- YScAlN3 [I4mm]: PET-OMat-S (machine-learned potential) energy of formation -1.44 eV per atom
- SnSi$_5$Ge$_6$ [#5]: DFT (PBE) energy of formation 0.05 eV per atom
- AgMg [#156]: SevenNet-0 (machine-learned potential) energy of formation -0.09 eV per atom [measured: AgMg (Pm-3m): formation enthalpy -37 kJ/mol]
- Ca2GeO4 [Pbam]: DFT (PBE) energy of formation -2.45 eV per atom
- Sc2Bi2AsCl [P3m1]: r2SCAN+rVV10 energy of formation -0.73 eV per atom
- ordered Mg$_{0.5}$Zn$_{0.5}$Se [#160]: DFT (PBEsol) energy of formation -0.92 eV per atom
- CdBaAsF [#129]: vdW-DF-cx energy of formation -2.04 eV per atom
- Ni$_3$V$_3$Sb$_4$ [#82]: DFT (PBE) energy of formation 0.04 eV per atom
- Sr$_2$Na$_2$CS [#174]: optB88-vdW (remark: doubtful: it includes the strain energy of another functional's geometry) energy of formation -0.38 eV per atom
- SnPdNi$_2$ [#225]: PET-OMat-S (machine-learned potential) energy of formation -0.22 eV per atom
- Ni$_6$Rh$_6$La$_4$Si [#229]: DFT (PBE) energy of formation -0.44 eV per atom
- CrPb$_2$Se$_2$Te [#156]: DFT (PBE) (remark: doubtful: it includes the strain energy of another functional's geometry) energy of formation -0.32 eV per atom